Calculated properties

r2SCAN+rVV10 run on a 3-atom Pd cluster on Ir(111), lowest flat-lying form finished: minimum intra-cluster Pd-Pd bond length = 2.78 angstrom, minimum distance to surface Ir atoms = 2.63 angstrom, Bader charge transfer from the cluster to the support (positive when the cluster loses electrons) = 0.03 e, cluster-projected net spin moment, Hirshfeld scheme = 0.0 μ_B, adhesion energy relative to the free cluster frozen in its supported geometry (positive = bound) = 9.04 eV
r2SCAN run on TiAlN2 in I41/amd, Cr migration by the interstitial mechanism, an ordered alloy finished: Bader charge of Cr in the lowest-energy configuration = 0.10 e, μ(Cr) in the lowest-energy state = 0 μ_B, relaxation volume in the lowest-energy state = 20.6 Å^3, nearest chromium-nitrogen separation in the lowest-energy state = 1.83 angstrom, nearest chromium-aluminum separation in the lowest-energy state = 2.09 angstrom, nearest chromium-titanium separation in the lowest-energy state = 2.25 angstrom
ωB97X-D3(BJ) run on post-reaction complex for the gas-phase silyl transfer ZrF4 + Si2Cl6 → Zr(SiCl3)F3 + SiCl3F, S = 0 finished: interatomic distance R(Zr-F) for the bond cleaved during the reaction = 2.44 angstrom, Zr-F MBO (bond broken on reaction) = 0.13, scissile Si–Si bond distance = 4.20 angstrom, Mayer bond order of the silicon–silicon bond that breaks during the reaction = 0.00, Zr-Si bond distance (bond that forms during the reaction) = 2.71 angstrom, Mayer bond order of the Zr–Si bond formed in the reaction = 0.67
RPBE run on O interface diffusion at the Ir(111) ∥ TaN(0001) CSL interface (WC-type TaN, N termination), commensurate 16:13 interface supercell, rotated 13.9°, TaN strained 2.7%/2.7% (remark: the same calculation in r2SCAN missed its lab check; an idealized interface; metastable, as the host can rebuild around the defect; some host atoms leave their sites in the lowest form) finished: interstitial O migration energy along [-101] = 1.66 eV, interstitial O migration energy along [1-21] = 1.66 eV
r2SCAN run on amorphous indium-zinc oxide (1:5 In:Zn), H atom (of a hydroxyl; nearest O at 1.001 and 1.69 Å; its O has Zn at 2.03 Å (which has 4 O), Zn at 2.04 Å (4 O), In at 2.42 Å (6 O)) at interstitial H (charge -1; as a hydroxyl; nearest metals Zn at 2.4 Å, Zn at 2.4 Å, In at 2.6 Å, Zn at 2.7 Å and In at 2.9 Å) (remark: such values missed their lab check, which had only other elements; a learned potential made the glass; it may ionize in a larger cell; metals trap two of the electrons, and in HSE06 such forms are almost never as stable as charge +1) finished: ²H QCC (C_Q) = 0.190 MHz, quadrupolar asymmetry = 0.03
r2SCAN run on H interstitial in amorphous In-Y-O (In:Y = 5:1) (remark: a learned potential made the glass; not checked against measurements; the RPA puts such levels lower in energy) finished: σ[ε(+1/-1)] over sites (q = -1: hydride only) = 0.24 eV
r2SCAN run on Si in Fd-3m, Te on Si's site at the perfect screw dislocation, Burgers vector 1/2⟨110⟩, line along ⟨110⟩, core structure: glide set, reconstructed with a double period, one defect per 15.4 Å of line finished: shortest bond length of Te at the dislocation core in the +1 charge state = 2.53 angstrom, net atomic charge of Te at the dislocation core from Löwdin population analysis, charge state +1 = 0.34 e, Hirshfeld μ(Te), core site, charge state +1 = 0.06 μ_B, distance from the dislocation core center to the most stable site, q = +1 = 0.9 angstrom, percentage excess in Voronoi volume, in the pristine core, at its preferred site in charge state +1 = 4.5 %
r2SCAN run on am-In2O3, O atom (bonded to 4 In; 2.81 Å from the defect) at interstitial H (charge -1; as a hydroxyl; nearest metals In at 2.5 Å, In at 2.6 Å, In at 2.8 Å, In at 2.8 Å and In at 3.0 Å) (remark: such values missed their lab check; a learned potential made the glass; it may ionize in a larger cell; metals trap two of the electrons, and in HSE06 such forms are almost never as stable as charge +1; includes a lasting rearrangement of the glass) finished: ¹⁷O quadrupolar coupling constant C_Q = 1.52 MHz, quadrupolar asymmetry = 0.89
LAK on r2SCAN geometries run on amorphous In-Ga-Zn-O (In:Ga:Zn = 1:3:2), O atom (bonded to 1 Ga and 2 Zn; 3.62 Å from the defect) at interstitial H (charge -1; as a hydroxyl; nearest metals Ga at 2.4 Å, Zn at 2.5 Å, In at 2.6 Å, Zn at 2.8 Å and Zn at 2.8 Å) (remark: such values missed their lab check; a learned potential made the glass; metals trap two of the electrons, and in HSE06 such forms are almost never as stable as charge +1) finished: ¹⁷O quadrupolar coupling constant C_Q = -3.13 MHz
ωB97M-V//ωB97X-D3(BJ) run on the reactant complex of the gas-phase protolysis ScBrF2 + HF → ScF3 + HBr, singlet (remark: not checked against measurements) finished: enthalpy relative to the separated reactants at 298 K = -79.3 kJ/mol
HSE06 (relaxed in HSE06) run on F_O in amorphous In-Ga-Zn-O (In:Ga:Zn = 4:2:3), fourfold O site in the pristine host, with Zn at 1.94 Å and In at 2.12, 2.24 and 2.28 Å (remark: a learned potential made the glass; not checked against measurements; one site in one model) finished: Fermi level, counted upwards from the conduction band minimum, at which the ion takes two electrons and parts into a neutral O vacancy and a distant ion (charge +1) = 0.47 eV
r2SCAN run on cubic gallium monoarsenide, N-Be pair (N_As–Be_Ga), charge -1, C3v symmetry, local vibrational mode: the highest of 4, shared by the defect's N and Be finished: vibrational frequency in the harmonic approximation = 531 cm-1, harmonic mode frequency ω (64-site supercell, Brillouin zone sampled at one point) = 541 cm-1, harmonic vibrational frequency with the defect's ¹⁴N replaced by ¹⁵N = 520 cm-1
HSE06-D3(BJ)//r2SCAN+rVV10 run on α-Al2O3(0001) slab with a fluorinated surface holding 15.3 F per nm², ligand transfer F* + SnCl4 → Cl* + SnFCl3, which hands Cl to a top Al atom (originally bonded to 3 O and 3 F), lateral cell area of 1.37 nm² (remark: not checked against measurements; a surface atom is also pulled from its site; the product has a lower form) finished: reaction energy from the separated reactants to the separated products = 3.13 eV, desorption energy of the product molecule = 1.03 eV
binary-encounter-Bethe (BEB) theory on G0W0 levels//ωB97X-D3(BJ) run on gaseous COI2, name: diiodooxocarbon (remark: this method missed its lab check) finished: peak value of the total electron ionisation cross-section Q_ion = 13.5 Å²
r2SCAN+rVV10 run on polar orthorhombic (Pca21) HfO2 with Ga on 9.38% of the cation sites and V on 9.38% of the cation sites, stress-free, one quasi-random Hf26Ga3V3O64 cell finished: effective coordination number of Ga = 4.8, mean bond length of gallium atoms = 1.964 angstrom, effective coordination number of Hf = 6.4, mean bond length of hafnium atoms = 2.113 angstrom, effective coordination number of V = 4.5, mean bond length of vanadium atoms = 1.810 angstrom
r2SCAN+rVV10 run on a (110) superlattice of perovskite SrTiO3 and CaTiO3, 1 and 3 cation planes in turn, stress-free, space group Pcc2 (remark: not checked against measurements) finished: effective coordination number of Ca = 7.8, maximum calcium offset with respect to its site in the ideal structure = 0.42 angstrom, avg. bond distance for Ti = 1.941 angstrom, shortest Ti–X bond (X = any bonded atom) = 1.829 angstrom, effective coordination number of Ti = 5.7, maximum titanium offset with respect to its site in the ideal structure = 0.16 angstrom